{"formula": "K2SnNb3O8F", "sg": "#8", "xc": "r2SCAN, from the Fermi surface", "direction-averaged plasma frequency [eV]": 3.29}
{"formula": "HfBeSi", "sg": "#109", "xc": "r2SCAN+rVV10, from the Fermi surface", "direction-averaged plasma frequency [eV]": 2.19}